formula  symmetry  theory  heat of formation [eV/atom]
YNiTl  P-62m  DFT (r2SCAN)  -0.37